{"formula": "orthorhombic F5 K1 Na1 O1 Rb1 Ti1", "sg": "Imm2, orthorhombic", "xc": "SevenNet-l3i5+D3(BJ) (machine-learned potential)", "remark": "doubtful: the cell and its end members may not have kept one structure", "ΔH_mix relative to K2NaTiOF5 (I4mm) and Rb2NaTiOF5 (I4mm) [meV per atom]": 1.444}